{"compound": "YNi4Si", "space_group": "Cmmm", "method": "DFT (PBEsol)", "remark": "without LO-TO splitting", "maximum zone-center phonon frequency (no LO-TO splitting) [cm^-1]": 388}
{"compound": "SrZrPd2", "space_group": "P4/mmm", "method": "SevenNet-l3i5 (machine-learned potential)", "remark": "without LO-TO splitting", "maximum zone-center phonon frequency (no LO-TO splitting) [cm^-1]": 168}
{"compound": "Li2MgCdBiSb", "space_group": "Pmm2", "system": "+3.6% shear strain between [001] and [100]", "method": "PET-MAD-S 1.6 (machine-learned potential)", "remark": "without LO-TO splitting", "maximum zone-center phonon frequency (no LO-TO splitting) [cm^-1]": 312}
{"compound": "Fe7Pt", "space_group": "Im-3m", "system": "on the lattice of Fe7Ni", "method": "hybrid DFT (HSE06)", "remark": "without LO-TO splitting", "maximum zone-center phonon frequency (no LO-TO splitting) [cm^-1]": 317}
{"compound": "cubic pyrochlore calcium pyrotantalate", "method": "DFT (PBEsol)", "remark": "without LO-TO splitting", "maximum zone-center phonon frequency (no LO-TO splitting) [cm^-1]": 899}
{"compound": "GaPSSe3", "space_group": "P1", "method": "PET-OMat-S+D3(BJ) (machine-learned potential)", "remark": "without LO-TO splitting", "maximum zone-center phonon frequency (no LO-TO splitting) [cm^-1]": 494}
{"compound": "WCu2Ni", "space_group": "P4/mmm", "method": "PET-OMat-S (machine-learned potential)", "remark": "without LO-TO splitting", "maximum zone-center phonon frequency (no LO-TO splitting) [cm^-1]": 218}
{"compound": "BeHg3TeS3", "space_group": "R3m", "system": "-2.4% uniaxial strain along [1-100]", "method": "DFT (PBEsol)", "remark": "without LO-TO splitting", "maximum zone-center phonon frequency (no LO-TO splitting) [cm^-1]": 517}
{"compound": "EuLaPd2Sb2", "space_group": "P-3m1", "method": "HISS", "remark": "without LO-TO splitting", "maximum zone-center phonon frequency (no LO-TO splitting) [cm^-1]": 196}
{"compound": "BaLaNO", "space_group": "R3m", "system": "+1% biaxial strain in the (10-10) plane", "method": "MACE-MPA-0 (machine-learned potential)", "remark": "without LO-TO splitting", "maximum zone-center phonon frequency (no LO-TO splitting) [cm^-1]": 407}
{"compound": "AuBiOS", "space_group": "Cmme", "method": "MACE-MPA-0 (machine-learned potential)", "remark": "without LO-TO splitting", "maximum zone-center phonon frequency (no LO-TO splitting) [cm^-1]": 404}
{"compound": "Zr3CoPtNiAl3", "space_group": "P-6", "method": "MACE-MPA-0 (machine-learned potential)", "remark": "without LO-TO splitting", "maximum zone-center phonon frequency (no LO-TO splitting) [cm^-1]": 301}